Task: estimate the perturbation theory (r2SCAN) result for TiSr₄N₄ [P1̄, #2].
Answer: electronic permittivity, as AMSET was given it 5.8

Task: estimate the perturbation theory (r2SCAN) result for Mo₂SeS₃ [P3m1, #156].
Answer: electronic permittivity, as AMSET was given it 12.1